Calculated properties

At the LDA level, trigonal FeZnGa in P-3m1 shows a spin-spiral wavenumber q (generalised Bloch theorem) of 0 ° per nm.

At the LDA+U level, monoclinic Fe2MoO6 in Cc shows a spin-spiral wavenumber q (generalised Bloch theorem) of 265 ° per nm.

At the LDA+U level, beta-calcium chromite shows a spin-spiral wavenumber q (generalised Bloch theorem) of 368 ° per nm.

At the LDA+U level, rhombohedral Cd3IrO6 in R3 shows a spin-spiral wavenumber q (generalised Bloch theorem) of 231 ° per nm.

At the LDA+U level, rock-salt chromium nitride in Fm-3m shows a spin-spiral wavenumber q (generalised Bloch theorem) of 0 ° per nm.

At the LDA level, monoclinic Mn3Ni3N2 in C2 shows a spin-spiral wavenumber q (generalised Bloch theorem) of 288 ° per nm.

At the LDA level, YFe4Al8 in I4/mmm shows a spin-spiral wavenumber q (generalised Bloch theorem) of 0 ° per nm.

At the LDA level, trigonal ScTiOsO6 in P312 shows a spin-spiral wavenumber q (generalised Bloch theorem) of 559 ° per nm.

According to LDA, rhombohedral FeNi4GeTe2 in R3m has a spin-spiral wavenumber q (generalised Bloch theorem) of 305 ° per nm.

According to LDA, Fe9Ga7 in Cmmm has a spin-spiral wavenumber q (generalised Bloch theorem) of 354 ° per nm.